Simulation summary

Task: estimate the r2SCAN result for Y substituting for Hf at the (100) twin boundary in monoclinic HfO2 (substituting for Hf 1.1 Å from the boundary plane, charge -1, one solute atom per 1.10 nm²) (remark: not checked against measurements; no finite-size charge correction).
Answer: ΔE_seg from a substitutional site in bulk HfO2 (negative = attractive) -0.06 eV